First-principles data

Task: estimate the r2SCAN result for Zr at the coincidence interface of Al(111) with Ti-terminated TiN(111) (most stable site, one solute atom per 0.90 nm², matched at 13:12 surface cells, rotated by 16.1°, TiN strained by -1.7% and -1.7%) (remark: an idealized interface, with no sites tried inside the TiN; may depend on the cell's size).
Answer: distance from the Zr solute to the nearest Al atom 2.81 Å, QTAIM charge of the Zr solute 0.78 e, μ_Hirshfeld(Zr solute) 0.00 μ_B and Voronoi volume of the Zr solute 17.0 Å^3